Computed values

Crystal, Case, Method, Remark, Result
gas-phase dissociative electron attachment e⁻ + SbHMe2 → SbMe2⁻ + H, -, ωB97M-V//ωB97X-D3(BJ), not checked against measurements, thermochemical threshold energy at 0 K 1.95 eV
pristine anatase TiO2(101), "ordered monolayer of the thiol C11H24S (R-SH → RS* + H*, R = undecyl, H* on a surface anion), packing density 5.17 molecules/nm², 2 per supercell", optB88-vdW on rev-vdW-DF2 geometries, "this kind of calculation missed its lab check; such changes were mostly too negative; protons moved, so the layer isn't quite the equation's product", "change in work function on coating (the step in the vacuum level, with no band bending) -1.40 eV"